Q: What does HSE06+BSE give for wurtzite MgTe (space group P63mc) (+4.5% shear strain between [11-20] and [0001])?
A: The refractive index at 589 nm including excitonic effects is 2.746.

Task: estimate the LDA (VWN) result for Cu3Ge (space group Pm-3m, No. 221).
Answer: electronic density of states near the Fermi level (within about 0.2 eV) 0.316 states/eV per atom and mean carrier speed at the Fermi energy 9.776 10⁵ m/s

Q: What does vdW-DF-C09 give for Sr2CaAl (space group P4mm, No. 99)?
A: The electronic density of states near the Fermi level (within about 0.2 eV) is 1.023 states/eV per atom and the mean carrier speed at the Fermi energy is 3.117 10⁵ m/s.

Task: estimate the DFT-LDA result for BeCu2SiS4 (space group I-42m, No. 121).
Answer: atomic volume 16 Å^3/atom

Q: What does DFT-LDA give for ordered In0.6Ga0.2Al0.2As (space group R3m, No. 160) (remark: doubtful: it includes the strain energy of another functional's geometry)?
A: The formation energy from the elements is -0.3 eV/atom.

Task: estimate the r2SCAN meta-GGA result for Sn2Te5 (space group C2/m, No. 12).
Answer: CBM effective mass 0.19 m0

Q: What does r2SCAN+D3(BJ) give for HfMo2O8 (space group P-3m1, No. 164) (-1.2% biaxial strain in the (0001) plane)?
A: The atomic volume is 16 Å^3/atom.

Task: estimate the MACE-MPA-0 (machine-learned potential) result for PbCdSnS3 (space group P3m1).
Answer: G_H 19.33 GPa, aggregate Young's modulus Y (VRH) 52.04 GPa, single-crystal elastic constant C11 76.44 GPa, single-crystal elastic constant C12 46.11 GPa, single-crystal elastic constant C13 45.19 GPa and single-crystal elastic constant C33 81.51 GPa